When Bi₃SbSeTe₅ (space group R3m, rhombohedral) is calculated with rev-vdW-DF2 (remark: doubtful: the gap is so narrow that the bands may be inverted), the average electron effective mass is 0.09 mₑ.
When Ca₃YNP₂ (space group Immm, orthorhombic) (+0.75% axial strain in the [001] direction) is calculated with DFT-r2SCAN, the average electron effective mass is 0.29 mₑ.
When K₂PdS₂ (space group Cmc2₁, orthorhombic) is calculated with OFR2, the average electron effective mass is 0.80 mₑ.
We ran DFT-HSE06 on Cu₆TaVTe₈ (space group P4̄m2, tetragonal) (+2% biaxial strain parallel to (110)) and found that its average electron effective mass is 1.59 mₑ.
When anatase-type stannic oxide (space group I4₁/amd, tetragonal) (using the ZrO₂ cell parameters) is calculated with DFT-PBEsol, the average electron effective mass is 0.18 mₑ. In the lab, unstrained SnO2 (rutile, P42/mnm) shows an electron mass of 0.24 m_e.
When Ba₃As₂S₈ (space group P3̄m1, trigonal) (+0.75% biaxial strain parallel to (0001)) is calculated with DFT (LDA), the average electron effective mass is 0.40 mₑ.
When SrBi₂TiO₆ (space group R3, rhombohedral) is calculated with TPSS (remark: doubtful), the average electron effective mass is 1.88 mₑ.
We ran rSCAN on YScO₄ (space group Cm, monoclinic) (-0.5% biaxial strain parallel to (001)) and found that its average electron effective mass is 1.56 mₑ.
We ran DFT-HSE06 on Cs₂La₂TeSe₃ (space group P3m1, trigonal) and found that its average electron effective mass is 0.54 mₑ.
We ran DFT-HSE06 on BaMnO3 (space group P-3m1) (remark: not the ground state; doubtful) and found that its average electron effective mass is 1.52 mₑ.
When CsRbPdC₂ (space group P3m1, trigonal) is calculated with DFT-PBEsol, the average electron effective mass is 0.49 mₑ.
When Hg2MgZn3S6 (space group Pm) is calculated with DFT-PBEsol, the average electron effective mass is 0.12 mₑ.
When InAl₄P₄As (space group I4̄, tetragonal) is calculated with PBEsol+D3(BJ) (remark: doubtful), the average electron effective mass is 0.32 mₑ.
We ran DFT-r2SCAN on C₁₈H₁₄N₂O₂Te₂ (space group P2₁/c, monoclinic) and found that its average electron effective mass is 3.88 mₑ.
We ran DFT-r2SCAN on K₂InBiBr₆ (space group R3, rhombohedral) and found that its average electron effective mass is 0.56 mₑ.
When demicheleite-(Br) (BiSBr) (space group Pnma) (+1.2% biaxial strain in the (010) plane) is calculated with rev-vdW-DF2, the average electron effective mass is 0.38 mₑ.
When carbon dioxide (space group P4₂/mnm, tetragonal) (at 1.5 GPa) is calculated with revTPSS, the average electron effective mass is 0.74 mₑ.
We ran DFT-HSE06 on Ba₂CdS₃ (space group P3̄m1, trigonal) and found that its average electron effective mass is 0.29 mₑ.
We ran SCAN+rVV10 on ScIn3C3 (space group P63/mmc) (on the lattice of ScGa3C3) and found that its average electron effective mass is 0.62 mₑ.
When Hf₃Si₃N₈ (space group C2, monoclinic) is calculated with AM05, the average electron effective mass is 0.66 mₑ.
When CaZnGe₂O₆ (space group R3̄, rhombohedral) is calculated with DFT-HSE06, the average electron effective mass is 0.38 mₑ.
We ran DFT-r2SCAN on monoclinic CaSi₂O₅ and found that its average electron effective mass is 0.46 mₑ.
When Pb₃CdTe₄ (space group R3̄m, rhombohedral) (+1.2% biaxial strain parallel to (0001)) is calculated with DFT-r2SCAN, the average electron effective mass is 0.15 mₑ.
We ran DFT-HSE06 on Ca8BiAsTe4Br2 (space group C222) and found that its average electron effective mass is 0.36 mₑ.